DFT results

formula, case, functional, remark, linear strain along a after variable-cell relaxation [%], lattice strain along b if the cell were freed [%], out-of-plane strain normal to a and b after variable-cell relaxation [%], doping-induced linear strain coefficient β (ε = βN) [Å3], calculated energy gap change attributable purely to doping-induced lattice strain [eV]
β-Ga2O3 (C2/m) with As on 8.33% of the Ga sites (3.2×10²¹ cm⁻³), "periodic array of neutral dopants, site beside 6 O, at the undoped r2SCAN lattice, site symmetry m", DFT (r2SCAN), not checked against measurements, 1.438, 0.859, 0.507, 2.95, -0.217